Computed values

With HSE06-D3(BJ)//r²SCAN+rVV10 with a ωB97M-V cluster correction, we obtain for the etch step (*O)3Si(OH) + H2O(g) → (*O)2Si(OH)2 + *OH (H2O breaking the Si-O back bond) on a-SiO2 with a free-OH surface coverage of 1.4 groups/nm² (at the Si atom initially coordinated to four O atoms at 1.62, 1.63, 1.65 and 1.66 Å, breaking the 1.66 Å bond, 1.45 nm² supercell) (remark: r2SCAN+rVV10 missed its lab check on barriers; one patch of a glass that a learned potential made; one site of one small amorphous model; the surface is metastable, as it has a lower form) a ΔE‡ relative to the adsorbed reactants of 0.60 eV, a transition-state energy minus the sum of the isolated reactant energies of -0.10 eV and an Ea,rev of 1.60 eV.
Calculations on the etch step (*Ge)SiBr3 + HCl(g) → *GeH + SiBr3Cl(g) (HCl breaking the last Si-Ge back bond) on (111) surface of germanium with every outermost atom terminated by a single hydrogen atom (1.25 nm² supercell) with RPBE//r²SCAN+rVV10 (remark: r2SCAN+rVV10 missed its lab check on barriers) yield a ΔE‡ relative to the adsorbed reactants of 2.05 eV, a transition-state energy minus the sum of the isolated reactant energies of 2.14 eV, a reverse activation energy relative to the adsorbed products of 2.77 eV and an overall reaction barrier, taken as the greatest climb from any state to a later one on the energy profile including desorption of 2.14 eV.
With rev-vdW-DF2//r²SCAN+rVV10, we obtain for the etch step (*N)3SiF + HF(g) + HF(g) → (*N)2SiF2 + *NH + HF(g) (HF breaking the Si-N back bond, with a second HF as the proton's relay) on amorphous Si3N4 surface with 4.3 F/nm² and 4.3 NH/nm² (at the Si atom initially bonded to one F (1.58 Å) and three N (1.73, 1.77, 1.80 Å), 1.80 Å bond cleaved, 1.16 nm² surface cell) (remark: r2SCAN+rVV10 missed its lab check on barriers; a lower path may exist; its edge-sharing tetrahedra may be unusually reactive; one patch of a glass that a learned potential made; one site of one small amorphous model; the surface is metastable, as it has a lower form) a ΔE‡ relative to the adsorbed reactants of 1.34 eV, a transition-state energy minus the sum of the isolated reactant energies of 0.24 eV and a reverse activation energy relative to the adsorbed products of 2.69 eV.